crystal, system, theory, remark, lower limit of log10 of the uptake-rate ratio Cu(111)/SiOCH at 150 °C, lower limit of log10 of the uptake-rate ratio Cu(111)/SiOCH at 250 °C, lower limit of log10 of the uptake-rate ratio Cu(111)/SiOCH at 350 °C, "orders of magnitude by which uptake on Cu(111) is faster than on SiOCH at 150 °C, upper limit", "orders of magnitude by which uptake on Cu(111) is faster than on SiOCH at 250 °C, upper limit", "orders of magnitude by which uptake on Cu(111) is faster than on SiOCH at 350 °C, upper limit"
bare Cu(111) versus methylated amorphous SiO2 (SiOCH model) with 2.8 Si-CH3 per nm² and 1.4 OH per nm², "initial uptake of trimethylaluminium with no inhibitor, 10 Pa precursor partial pressure", transition-state theory on r2SCAN+rVV10 (no better than guessing on published processes), "this method missed its lab check on sticking probabilities; first steps on ideal surfaces, not a film's selectivity; one patch of a glass that a learned potential made; the limits are for a further step that takes 1 s or no time; the slab may have a lower form; this approach missed its lab check on selectivity; uptake on Cu(111) may be too high", -2.6, -2.9, -2.7, 0.0, 0.1, 0.5